FeRh2Al3 (P4/mmm) by r²SCAN → D_calc 7.31 g/cc, decomposition energy ΔEd (compound minus competing phases) 22 meV/atom, cohesive energy Ec 5.22 eV per atom, density of states at the Fermi energy 0.33 per eV per atom
Eu3Hf3Sb4 (No. 166) by r²SCAN → D_calc 8.31 g/cc, decomposition energy ΔEd (compound minus competing phases) 275 meV/atom, cohesive energy Ec 4.25 eV per atom, density of states at the Fermi energy 1.07 per eV per atom
NiFe2O4 (No. 74) by r2SCAN+U → D_calc 5.28 g/cc; vs measured: NiFe2O4 (inverse spinel, Fd-3m): density 5.33 g/cm³ (powder)
Nb5Co4Ge (No. 74) by r²SCAN → D_calc 8.81 g/cc, decomposition energy ΔEd (compound minus competing phases) 71 meV/atom, cohesive energy Ec 5.67 eV per atom, density of states at the Fermi energy 0.81 per eV per atom
Cu2Ru2O5 (No. 4) by r²SCAN → D_calc 6.96 g/cc, decomposition energy ΔEd (compound minus competing phases) 57 meV/atom, cohesive energy Ec 4.75 eV per atom, density of states at the Fermi energy 0.34 per eV per atom
Cu2PtSi (No. 11) by r²SCAN → D_calc 10.98 g/cc, decomposition energy ΔEd (compound minus competing phases) 11 meV/atom, cohesive energy Ec 4.87 eV per atom, density of states at the Fermi energy 0.27 per eV per atom
Pd2CoGe (I4/mmm) by r²SCAN → D_calc 10.30 g/cc, decomposition energy ΔEd (compound minus competing phases) 235 meV/atom, cohesive energy Ec 4.36 eV per atom, density of states at the Fermi energy 0.41 per eV per atom
Ni3TiO5 (No. 143) by r2SCAN+U → D_calc 5.70 g/cc, decomposition energy ΔEd (compound minus competing phases) 72 meV/atom
K4MgTi4Te9 (No. 156) by r²SCAN → D_calc 4.47 g/cc, decomposition energy ΔEd (compound minus competing phases) 37 meV/atom, cohesive energy Ec 3.48 eV per atom
Mn3AlC2 (P63/mmc) by r²SCAN → D_calc 5.69 g/cc, decomposition energy ΔEd (compound minus competing phases) 50 meV/atom, cohesive energy Ec 4.86 eV per atom, density of states at the Fermi energy 0.18 per eV per atom
Cu4ZnO3 (P2/m) by r²SCAN → D_calc 6.81 g/cc, cohesive energy Ec 3.93 eV per atom, density of states at the Fermi energy 0.146 per eV per atom
BaTi2PdAs4 (No. 59) by r²SCAN → D_calc 6.10 g/cc, decomposition energy ΔEd (compound minus competing phases) 101 meV/atom, cohesive energy Ec 4.26 eV per atom, density of states at the Fermi energy 0.25 per eV per atom
Bi2RuO5 (No. 2) by r2SCAN+rVV10 → D_calc 8.61 g/cc, decomposition energy ΔEd (compound minus competing phases) 50 meV/atom, cohesive energy Ec 4.51 eV per atom
BaRh2SiS6 (No. 1) by r²SCAN → D_calc 4.27 g/cc, decomposition energy ΔEd (compound minus competing phases) 72 meV/atom, cohesive energy Ec 4.56 eV per atom
Rb4Ba6Ni5Ir5O30 (No. 166) by r²SCAN → D_calc 6.97 g/cc, cohesive energy Ec 4.80 eV per atom
rock-salt YO by r²SCAN → D_calc 6.32 g/cc, cohesive energy Ec 6.47 eV per atom, density of states at the Fermi energy 0.391 per eV per atom
Mg3O2 (No. 164) by r²SCAN → D_calc 2.98 g/cc
YScB2O6 (No. 2) by r²SCAN → D_calc 4.09 g/cc, decomposition energy ΔEd (compound minus competing phases) 20 meV/atom
AuCAs (No. 10) by r2SCAN+rVV10 → D_calc 9.67 g/cc, decomposition energy ΔEd (compound minus competing phases) 50 meV/atom, cohesive energy Ec 4.82 eV per atom, density of states at the Fermi energy 0.18 per eV per atom
Cu3GaO3 (No. 12) by r²SCAN → D_calc 6.68 g/cc, decomposition energy ΔEd (compound minus competing phases) 61 meV/atom, cohesive energy Ec 4.31 eV per atom, density of states at the Fermi energy 0.19 per eV per atom
AgScIr2O6 (No. 2) by r²SCAN → D_calc 9.01 g/cc, decomposition energy ΔEd (compound minus competing phases) 48 meV/atom, cohesive energy Ec 5.34 eV per atom, density of states at the Fermi energy 0.33 per eV per atom
Sn5Te4 (No. 164) by r2SCAN+rVV10 → D_calc 6.62 g/cc, decomposition energy ΔEd (compound minus competing phases) 94 meV/atom, cohesive energy Ec 3.20 eV per atom, density of states at the Fermi energy 0.46 per eV per atom
CaZnHf2N4 (No. 166) by r²SCAN → D_calc 8.80 g/cc, decomposition energy ΔEd (compound minus competing phases) 145 meV/atom, cohesive energy Ec 5.78 eV per atom
Cr3Ni3Pd (No. 63) by r²SCAN → D_calc 8.48 g/cc, density of states at the Fermi energy 0.76 per eV per atom